Simulation summary

Task: estimate the VASP (PBEsol) result for WS₂ with 10^18 arsenic dopant atoms per cubic centimetre, synthesized at 600 °C with the anion share set to 0.1 (remark: an upper limit).
Answer: log10 of the compensating charge density in e/cm³ 12